Computed values

Compound & Symmetry & System & Functional & Remark & Result \\
\hline
Fe$_{2}$SSe & #99 & - & DFT (LDA) & - & heat of formation -0.5 eV atom⁻¹ \\
Al$_{2}$NP & #156 & +2.25% shear deformation between [0001] and [1$\bar{1}$00] & DFT (LDA) & - & lowest optical phonon frequency at Γ (imaginary shown as negative) 146.4 cm-1 \\
N$_{4}$Sn$_{3}$ & #159 & - & PET-MAD-S 1.6 (machine-learned potential) & - & atomic volume 17 Å³ per atom \\
Cd4SSeTe2 & Pm & at 4 GPa & MACE-MPA-0 (machine-learned potential) & - & lowest optical phonon frequency at Γ (imaginary shown as negative) 15.20 cm-1 \\
Ge$_{3}$N$_{8}$Sn$_{3}$ & #174 & - & PET-OMAD-S+D3(BJ) (machine-learned potential) & - & elastic tensor component C$_{44}$ 51.59 GPa; Poisson's ratio from the Hill-averaged bulk and shear moduli 0.260; calculated Vickers hardness (empirical relation) 8.585 GPa; longitudinal acoustic velocity (polycrystalline average) 5.425 km/s; transverse wave speed c$_{T}$ in a polycrystalline solid 3.092 km/s; Debye temperature (elastic) 427.8 K \\
NbTaAl10 & R-3 & - & TPSS & doubtful: it includes the strain energy of another functional's geometry & heat of formation -0.2 eV atom⁻¹ \\
ScSi2NbO8 & I-4m2 & -3.6% biaxial strain in the (110) plane, other dimensions held & MACE-MPA-0 (machine-learned potential) & - & ΔE vs. the undeformed cell 46.27 meV per atom; mean in-plane stress σ$_{∥}$ (positive = tensile) -20.50 GPa \\
Bi$_{2}$MgSi & #156 & - & DFT-PBEsol & - & average DOS within approximately ±0.2 eV of the Fermi level 0.459 states/eV per atom; mean Fermi speed 3.548 10⁵ m/s \\
MnFeCo2 & P4mm & - & MEAM (force field) & - & atomic volume 12 Å³ per atom \\
HfSSe & #160 & - & DFT-PBE & doubtful: differences from other cells or methods may come from unequal k-meshes, smearings or other settings & incompressibility 40 GPa \\
Zn2TiGeO6 & R3 & - & MACE-MPA-0 (machine-learned potential) & without LO-TO splitting & highest-frequency Γ mode without LO–TO splitting 717 cm-1 \\
As$_{2}$S$_{6}$SnTl$_{2}$ & #147 & (0001) biaxial strain, ε = +1.2% & GLLB-SC & - & harmonic mean of the directional hole effective masses 0.828 mₑ \\
Cl$_{6}$GeZn & - & atomically thin sheet, lattice fixed to that of CdGeCl$_{6}$ & PBE+SOC & - & calculated electronic band gap 2.6 eV \\
CoNiRuSi$_{6}$ & #156 & at 15 GPa & r2SCAN+rVV10 & - & average DOS within approximately ±0.2 eV of the Fermi level 0.291 states/eV per atom \\
Co$_{7}$Ge$_{6}$Ti$_{4}$ & #229 & - & DFT-PBE & - & lattice constant a 7.658 angstrom; ρ 7.690 g/cm^3; average nearest-neighbor distance ⟨d$_{NN}$⟩ 2.466 angstrom; shortest bond length from Co to its first coordination sphere 2.391 angstrom; maximum distance from Co to its first-shell neighbors 2.396 angstrom \\
InTe & Fm-3m & -0.5% biaxial strain in the (001) plane & DFT (r2SCAN) & - & average DOS within approximately ±0.2 eV of the Fermi level 0.464 states/eV per atom; ΔE vs. the undeformed cell 0.344 meV per atom; mean in-plane stress σ$_{∥}$ (positive = tensile) -0.325 GPa \\
CdO$_{2}$Sn & #129 & - & DFT (LDA) & - & heat of formation -1.3 eV atom⁻¹ \\
Fe$_{3}$Na$_{3}$O$_{8}$Ti & #10 & - & PBE+U & - & magnetization M 0.3 μB per atom \\
α-Zr & #194 & +1% [11$\bar{2}$0] uniaxial strain & PET-OMat-S (machine-learned potential) & - & ΔE vs. the undeformed cell 0.440 meV per atom; longitudinal stress in uniaxial tension (+) or compression (−) 0.711 GPa \\
Rb$_{2}$Se$_{3}$ & #36 & -0.75% [010] uniaxial strain & RPBE & - & harmonic mean of the directional hole effective masses 1.454 mₑ \\
AlGa$_{3}$In$_{4}$N$_{7}$P & #6 & - & PET-MAD-S 1.6 (machine-learned potential) & - & atomic volume 14 Å³ per atom \\
AlAs$_{3}$GaIn & #44 & - & WC & - & calculated electronic band gap 0.4 eV \\
ZrSiC2 & P63mc & at 6 GPa & DFT-PBE & - & atomic volume 13 Å³ per atom \\
C$_{5}$HfNbTa$_{3}$ & #44 & - & PET-OMat-S (machine-learned potential) & - & atomic volume 11 Å³ per atom \\